Calculated properties

Crystal & Space group & Case & Theory & Remark & Result \\
\hline
KTlH2Br4 & I422 & on the lattice of KTlH2Cl4 & r²SCAN & - & lowest optical phonon at the zone centre (negative if imaginary) 15.03 cm⁻¹; mean electronic relative permittivity 3.887; long-wavelength refractive index (mean over directions) 1.972; birefringence (extraordinary less ordinary index) -0.170 \\
Ba3Sr3O2Se4 & C2 & - & PBEsol & - & lowest optical phonon at the zone centre (negative if imaginary) -107.1 cm⁻¹; mean electronic relative permittivity 5.391; long-wavelength refractive index (mean over directions) 2.322 \\
orthorhombic AsAuCs2 & Cmcm & at 6 GPa & HSE06 & - & calculated band gap 1.13 eV \\
rhombohedral Mg2S2Te3Zn3 & R3m & - & HSE06 & - & calculated band gap 1.60 eV \\
orthorhombic MgSe3Zn2 & Imm2 & - & MGGAC & - & mean electron mass 0.20 electron masses \\
orthorhombic Be2CN4Si & I212121 & - & PBEsol & doubtful: the cell and its end members may not have kept one structure & energy of mixing from BeCN2 and BeSiN2 in the I-42d structure 128.5 meV/atom \\
Ru2Rh4In5Ga & I4mm & - & HSE06 & - & density of states within about 0.4 eV of the Fermi level 0.223 states/eV per atom \\
cubic ordered AlSb0.25As0.75 & Pm-3m & - & LDA & - & bulk modulus 83 GPa \\